compound & symmetry & system & functional & remark & result \\
\hline
wurtzite AlN & P6_3mc & Al-site Pt (PtAl), 1×10^20 uncharged defects per cm³, each with 3 unpaired electrons & PBEsol (partly with r2SCAN force constants) + T-matrix and Boltzmann transport & the same calculation in r2SCAN missed its lab check; leaves out scattering by the defect's spin or reorientation & mean phonon-defect scattering rate τ⁻¹ at 2 THz from the force-constant perturbation VK alone 0.54 ns⁻¹; mean phonon-defect scattering rate τ⁻¹ at 3 THz from the force-constant perturbation VK alone 4.4 ns⁻¹; mean phonon-defect scattering rate τ⁻¹ at 4 THz from the force-constant perturbation VK alone 57 ns⁻¹; mean phonon-defect scattering rate τ⁻¹ at 6 THz from the force-constant perturbation VK alone 93 ns⁻¹; mean phonon-defect scattering rate τ⁻¹ at 8 THz from the force-constant perturbation VK alone 96 ns⁻¹; mean phonon-defect scattering rate τ⁻¹ at 12 THz from the force-constant perturbation VK alone 78 ns⁻¹ \\
3C-CSi & - & C-site Y (YC), charge state +3, off-center Y, free-carrier scattering neglected, defect concentration 1×10²⁰ cm⁻³ & HSE06 (partly with r2SCAN force constants) + T-matrix and Boltzmann transport & the same calculation in r2SCAN missed its lab check on dopants that give free carriers; the defect's scattering is probably a little low; from a small supercell, whose images affect the defect strongly & mean phonon-defect scattering rate τ⁻¹ at 2 THz from the force-constant perturbation VK alone 1.2 ns⁻¹; mean phonon-defect scattering rate τ⁻¹ at 3 THz from the force-constant perturbation VK alone 150 ns⁻¹; mean phonon-defect scattering rate τ⁻¹ at 4 THz from the force-constant perturbation VK alone 30 ns⁻¹; mean phonon-defect scattering rate τ⁻¹ at 6 THz from the force-constant perturbation VK alone 120 ns⁻¹; mean phonon-defect scattering rate τ⁻¹ at 8 THz from the force-constant perturbation VK alone 240 ns⁻¹; mean phonon-defect scattering rate τ⁻¹ at 12 THz from the force-constant perturbation VK alone 190 ns⁻¹ \\
GaInO4Zn & R3m & In-site As (AsIn), ordered structure, +2 charge state, defect concentration 1×10²⁰ cm⁻³, electron-phonon scattering neglected & PBEsol (partly with r2SCAN force constants) + T-matrix and Boltzmann transport & the same calculation in r2SCAN missed its lab check on dopants that give free carriers; the defect's scattering is probably a little low; the real, disordered material conducts heat much less well & mean phonon-defect scattering rate τ⁻¹ at 0.5 THz from the force-constant perturbation VK alone 0.019 ns⁻¹; mean phonon-defect scattering rate τ⁻¹ at 1 THz from the force-constant perturbation VK alone 0.25 ns⁻¹; mean phonon-defect scattering rate τ⁻¹ at 1.5 THz from the force-constant perturbation VK alone 1.2 ns⁻¹; mean phonon-defect scattering rate τ⁻¹ at 2 THz from the force-constant perturbation VK alone 5.3 ns⁻¹; mean phonon-defect scattering rate τ⁻¹ at 3 THz from the force-constant perturbation VK alone 45 ns⁻¹; mean phonon-defect scattering rate τ⁻¹ at 4 THz from the force-constant perturbation VK alone 77 ns⁻¹ \\
β-Ga2O3 & - & O-site As (AsO), threefold-coordinated O site with two tetrahedral Ga neighbors, +1 charge state, free-carrier scattering neglected, defect concentration 1×10²⁰ cm⁻³ & HSE06 (partly with r2SCAN force constants) + T-matrix and Boltzmann transport & the same calculation in r2SCAN missed its lab check on dopants that give free carriers; the defect's scattering is probably a little low & mean phonon-defect scattering rate τ⁻¹ at 1.5 THz from the force-constant perturbation VK alone 4.0 ns⁻¹; mean phonon-defect scattering rate τ⁻¹ at 2 THz from the force-constant perturbation VK alone 71 ns⁻¹; mean phonon-defect scattering rate τ⁻¹ at 3 THz from the force-constant perturbation VK alone 98 ns⁻¹; mean phonon-defect scattering rate τ⁻¹ at 4 THz from the force-constant perturbation VK alone 120 ns⁻¹; mean phonon-defect scattering rate τ⁻¹ at 6 THz from the force-constant perturbation VK alone 110 ns⁻¹ \\
c-BN & - & H in an interstitial position (H(i)), -1 charge state, 1 × 10²⁰ defects per cm³, excluding phonon scattering by free carriers & PBEsol (partly with r2SCAN force constants) + T-matrix and Boltzmann transport & the same calculation in r2SCAN missed its lab check on dopants that give free carriers; the defect's scattering is probably a little low & mean phonon-defect scattering rate τ⁻¹ at 3 THz from the force-constant perturbation VK alone 0.16 ns⁻¹; mean phonon-defect scattering rate τ⁻¹ at 4 THz from the force-constant perturbation VK alone 0.59 ns⁻¹; mean phonon-defect scattering rate τ⁻¹ at 6 THz from the force-constant perturbation VK alone 5.2 ns⁻¹; mean phonon-defect scattering rate τ⁻¹ at 8 THz from the force-constant perturbation VK alone 120 ns⁻¹; mean phonon-defect scattering rate τ⁻¹ at 12 THz from the force-constant perturbation VK alone 150 ns⁻¹; mean phonon-defect scattering rate τ⁻¹ at 16 THz from the force-constant perturbation VK alone 94 ns⁻¹ \\
zincite (OZn) & - & O-site Se (SeO), neutral, defect concentration 1 × 10²⁰ cm⁻³ & HSE06 (partly with r2SCAN force constants) + T-matrix and Boltzmann transport & the same calculation in r2SCAN missed its lab check; the longest shear waves are probably too slow & mean phonon-defect scattering rate τ⁻¹ at 0.5 THz from the force-constant perturbation VK alone 0.011 ns⁻¹; mean phonon-defect scattering rate τ⁻¹ at 1 THz from the force-constant perturbation VK alone 0.20 ns⁻¹ \\
cubic AsGa & - & Na in an interstitial position (Na(i)), +1 charge state, 1 × 10²⁰ defects per cm³, excluding phonon scattering by free carriers & r2SCAN + T-matrix and Boltzmann transport & this method missed its lab check on dopants that give free carriers; the defect's scattering is probably a little low & mean phonon-defect scattering rate τ⁻¹ at 0.5 THz from the force-constant perturbation VK alone 0.0088 ns⁻¹; mean phonon-defect scattering rate τ⁻¹ at 1 THz from the force-constant perturbation VK alone 0.18 ns⁻¹; mean phonon-defect scattering rate τ⁻¹ at 1.5 THz from the force-constant perturbation VK alone 1.4 ns⁻¹; mean phonon-defect scattering rate τ⁻¹ at 2 THz from the force-constant perturbation VK alone 18 ns⁻¹; mean phonon-defect scattering rate τ⁻¹ at 3 THz from the force-constant perturbation VK alone 68 ns⁻¹; mean phonon-defect scattering rate τ⁻¹ at 4 THz from the force-constant perturbation VK alone 14 ns⁻¹ \\
corundum (Al2O3) & - & O-site H (HO), +1 charge state, 1 × 10²⁰ defects per cm³, excluding phonon scattering by free carriers & PBEsol (partly with r2SCAN force constants) + T-matrix and Boltzmann transport & the same calculation in r2SCAN missed its lab check on dopants that give free carriers; the defect's scattering is probably a little low & mean phonon-defect scattering rate τ⁻¹ at 2 THz from the force-constant perturbation VK alone 0.31 ns⁻¹; mean phonon-defect scattering rate τ⁻¹ at 3 THz from the force-constant perturbation VK alone 1.7 ns⁻¹; mean phonon-defect scattering rate τ⁻¹ at 4 THz from the force-constant perturbation VK alone 6.3 ns⁻¹; mean phonon-defect scattering rate τ⁻¹ at 6 THz from the force-constant perturbation VK alone 74 ns⁻¹; mean phonon-defect scattering rate τ⁻¹ at 8 THz from the force-constant perturbation VK alone 72 ns⁻¹; mean phonon-defect scattering rate τ⁻¹ at 12 THz from the force-constant perturbation VK alone 83 ns⁻¹ \\
bixbyite In2O3 & - & In-site Ag (AgIn), In site with C2 symmetry, neutral charge state, defect concentration 1 × 10²⁰ cm⁻³ & r2SCAN + T-matrix and Boltzmann transport & this method missed its lab check; the change in the bonds probably reaches beyond the atoms calculated & mean phonon-defect scattering rate τ⁻¹ at 0.5 THz from the force-constant perturbation VK alone 0.015 ns⁻¹; mean phonon-defect scattering rate τ⁻¹ at 1 THz from the force-constant perturbation VK alone 0.21 ns⁻¹; mean phonon-defect scattering rate τ⁻¹ at 1.5 THz from the force-constant perturbation VK alone 1.1 ns⁻¹; mean phonon-defect scattering rate τ⁻¹ at 2 THz from the force-constant perturbation VK alone 4.0 ns⁻¹; mean phonon-defect scattering rate τ⁻¹ at 3 THz from the force-constant perturbation VK alone 19 ns⁻¹; mean phonon-defect scattering rate τ⁻¹ at 4 THz from the force-constant perturbation VK alone 30 ns⁻¹ \\
zinc-blende InP & - & P-site H (HP), charge state +2, off-center H, free-carrier scattering neglected, defect concentration 1×10²⁰ cm⁻³ & PBEsol (partly with r2SCAN force constants) + T-matrix and Boltzmann transport & the same calculation in r2SCAN missed its lab check on dopants that give free carriers; the defect's scattering is probably a little low & mean phonon-defect scattering rate τ⁻¹ at 0.5 THz from the force-constant perturbation VK alone 0.51 ns⁻¹; mean phonon-defect scattering rate τ⁻¹ at 1 THz from the force-constant perturbation VK alone 26 ns⁻¹; mean phonon-defect scattering rate τ⁻¹ at 1.5 THz from the force-constant perturbation VK alone 110 ns⁻¹; mean phonon-defect scattering rate τ⁻¹ at 2 THz from the force-constant perturbation VK alone 77 ns⁻¹; mean phonon-defect scattering rate τ⁻¹ at 3 THz from the force-constant perturbation VK alone 140 ns⁻¹ \\
diamond (C) & - & Zn in an interstitial position (Zn(i)), +2 charge state, 1 × 10²⁰ defects per cm³, excluding phonon scattering by free carriers & r2SCAN + T-matrix and Boltzmann transport & this method missed its lab check on dopants that give free carriers & mean phonon-defect scattering rate τ⁻¹ at 4 THz from the force-constant perturbation VK alone 28 ns⁻¹; mean phonon-defect scattering rate τ⁻¹ at 6 THz from the force-constant perturbation VK alone 450 ns⁻¹; mean phonon-defect scattering rate τ⁻¹ at 8 THz from the force-constant perturbation VK alone 990 ns⁻¹; mean phonon-defect scattering rate τ⁻¹ at 12 THz from the force-constant perturbation VK alone 240 ns⁻¹; mean phonon-defect scattering rate τ⁻¹ at 16 THz from the force-constant perturbation VK alone 250 ns⁻¹; mean phonon-defect scattering rate τ⁻¹ at 24 THz from the force-constant perturbation VK alone 240 ns⁻¹ \\
periclase (MgO) & - & Mg-site Au (AuMg), charge state +1, 2 unpaired electrons, free-carrier scattering neglected, defect concentration 1 × 10²⁰ cm⁻³ & r2SCAN + T-matrix and Boltzmann transport & this method missed its lab check on dopants that give free carriers; the defect's scattering is probably a little low; leaves out scattering by the defect's spin or reorientation & mean phonon-defect scattering rate τ⁻¹ at 2 THz from the force-constant perturbation VK alone 0.15 ns⁻¹; mean phonon-defect scattering rate τ⁻¹ at 3 THz from the force-constant perturbation VK alone 0.72 ns⁻¹; mean phonon-defect scattering rate τ⁻¹ at 4 THz from the force-constant perturbation VK alone 2.3 ns⁻¹; mean phonon-defect scattering rate τ⁻¹ at 6 THz from the force-constant perturbation VK alone 10 ns⁻¹; mean phonon-defect scattering rate τ⁻¹ at 8 THz from the force-constant perturbation VK alone 40 ns⁻¹; mean phonon-defect scattering rate τ⁻¹ at 12 THz from the force-constant perturbation VK alone 140 ns⁻¹ \\
wurtzite GaN & - & Li in an interstitial position (Li(i)), +1 charge state, 1 × 10²⁰ defects per cm³, excluding phonon scattering by free carriers & HSE06 (partly with r2SCAN force constants) + T-matrix and Boltzmann transport & the same calculation in r2SCAN missed its lab check on dopants that give free carriers; the defect's scattering is probably a little low & mean phonon-defect scattering rate τ⁻¹ at 1 THz from the force-constant perturbation VK alone 0.019 ns⁻¹; mean phonon-defect scattering rate τ⁻¹ at 1.5 THz from the force-constant perturbation VK alone 0.10 ns⁻¹; mean phonon-defect scattering rate τ⁻¹ at 2 THz from the force-constant perturbation VK alone 0.34 ns⁻¹; mean phonon-defect scattering rate τ⁻¹ at 3 THz from the force-constant perturbation VK alone 2.1 ns⁻¹; mean phonon-defect scattering rate τ⁻¹ at 4 THz from the force-constant perturbation VK alone 13 ns⁻¹; mean phonon-defect scattering rate τ⁻¹ at 6 THz from the force-constant perturbation VK alone 56 ns⁻¹ \\
zinc-blende BP & F-43m & P-site As (AsP), neutral, defect concentration 1 × 10²⁰ cm⁻³ & HSE06 (partly with r2SCAN force constants) + T-matrix and Boltzmann transport & the same calculation in r2SCAN missed its lab check & mean phonon-defect scattering rate τ⁻¹ at 1.5 THz from the force-constant perturbation VK alone 0.00039 ns⁻¹; mean phonon-defect scattering rate τ⁻¹ at 2 THz from the force-constant perturbation VK alone 0.0013 ns⁻¹; mean phonon-defect scattering rate τ⁻¹ at 3 THz from the force-constant perturbation VK alone 0.0074 ns⁻¹; mean phonon-defect scattering rate τ⁻¹ at 4 THz from the force-constant perturbation VK alone 0.031 ns⁻¹; mean phonon-defect scattering rate τ⁻¹ at 6 THz from the force-constant perturbation VK alone 0.42 ns⁻¹; mean phonon-defect scattering rate τ⁻¹ at 8 THz from the force-constant perturbation VK alone 3.0 ns⁻¹ \\
zinc-blende AlP & F-43m & Al-site Ga (GaAl), neutral, defect concentration 1 × 10²⁰ cm⁻³ & HSE06 (partly with r2SCAN force constants) + T-matrix and Boltzmann transport & the same calculation in r2SCAN missed its lab check & mean phonon-defect scattering rate τ⁻¹ at 1 THz from the force-constant perturbation VK alone 0.00081 ns⁻¹; mean phonon-defect scattering rate τ⁻¹ at 1.5 THz from the force-constant perturbation VK alone 0.0048 ns⁻¹; mean phonon-defect scattering rate τ⁻¹ at 2 THz from the force-constant perturbation VK alone 0.018 ns⁻¹; mean phonon-defect scattering rate τ⁻¹ at 3 THz from the force-constant perturbation VK alone 0.14 ns⁻¹; mean phonon-defect scattering rate τ⁻¹ at 4 THz from the force-constant perturbation VK alone 0.83 ns⁻¹; mean phonon-defect scattering rate τ⁻¹ at 6 THz from the force-constant perturbation VK alone 0.58 ns⁻¹ \\